Calculated properties

PW91 gives a freestanding sheet of boron nitride an ionization energy of 5.86 eV.
WC gives a freestanding sheet of lead monoxide an ionization energy of 4.59 eV.